{"formula": "PtZn8Te7", "sg": "No. 216", "xc": "r²SCAN", "G [GPa]": 24, "E-modulus [GPa]": 62}
{"formula": "Mg3Ni2", "sg": "P-3m1", "case": "(11-20) surface, no spin", "xc": "r²SCAN", "γ_surf [J/m²]": 1.01}
{"formula": "Zn3Au4Cu4Pt20Ni11(001) surface", "sg": "No. 12", "xc": "r²SCAN", "OOH adsorption energy (r2SCAN) [eV]": 4.46}
{"formula": "ZnBaS2", "sg": "No. 152", "xc": "HSE06", "theoretical band gap [eV]": 3.86}
{"formula": "Ga4TiSc", "sg": "No. 119", "xc": "r²SCAN", "net spin moment [μB per atom]": 0.00}
{"formula": "Bi12Sr8O25", "sg": "No. 25", "xc": "r2SCANh", "theoretical band gap [eV]": 1.61}
{"formula": "AlIn2As3(010) surface", "sg": "No. 31", "xc": "the study of adsorption in HSE06+D4 (starting from r2SCAN+rVV10's structures)", "ΔE_O* (HSE06+D4) [eV]": 1.56, "ΔE_S* (HSE06+D4) [eV]": -0.06, "ΔE_O* − ΔE_S* at the HSE06-D4 level [eV]": 1.62}
{"formula": "Pt4RhFe4B", "sg": "No. 1", "xc": "r²SCAN", "ρ_calc [g/cc]": 13.89, "energy of cohesion [eV per atom]": 5.44, "electronic DOS g(EF) [per eV per atom]": 0.581}